| Compound | System | Theory | Remark | Result |
|---|---|---|---|---|
| a free-standing (111) film of 5 cation layers cut from polar orthorhombic (Pca21) HfO2 | polar axis c, with 2 × (O replaced by NH) on each face per 45 Å² cell | one-shot HSE06 on r2SCAN+rVV10 orbitals and geometries | this method missed its lab check; sensitive to the arrangement of H; the k-mesh can miss a band edge | ionisation potential from the bulk valence band maximum at the positively polarised face 6.07 eV; IP (bulk VBM, P⁻ surface) 7.56 eV |
| a free-standing (111) film of 5 cation layers cut from polar orthorhombic (Pca21) Hf0.5Zr0.5O2 | polar axis c, Hf and Zr in alternate planes, with 1 × (O replaced by N on the positive face and O replaced by F on the negative face) per 45 Å² cell | one-shot HSE06 on r2SCAN+rVV10 orbitals and geometries | not checked against measurements; the k-mesh can miss a band edge | IP of the P+ surface 7.35 eV; ionisation energy at the polarisation's negative face 7.61 eV; electron affinity χ of the positively poled surface 2.03 eV; EA (negative polar face) 2.28 eV; calculated energy band gap (counting any surface states) 5.3 eV |
| a free-standing (110) film of 8 cation layers cut from cubic (Fm-3m) ZrO2 | bare | HSE06 on r2SCAN+rVV10 geometries | not checked against measurements; the film left that phase as it relaxed, and what it became depends on the search; the k-mesh can miss a band edge | mean ionization potential (IP) of the top and bottom surfaces 6.22 eV; electron affinity averaged over both surfaces 1.46 eV; calculated energy band gap (counting any surface states) 4.8 eV |
| self-supporting (110)-cut sheet of tetragonal anatase (I41/amd) TiO2 made up of 18 layers of cations | bare | one-shot HSE06 on r2SCAN+rVV10 orbitals and geometries | this method missed its lab check; the k-mesh can miss a band edge | average bulk-referenced IP of the two surfaces 8.00 eV |